Simulation summary

DD-RSH-CAM gives C on N's site in Si2ON2 [Cmc21] (remark: the carriers may be the host's own; a charge may not be stable; the host's gap may be too wide; this method missed its lab check) a (+/0) CTL above the VBM of 1.01 eV and a (+/0) CTL below the CBM of 7.10 eV.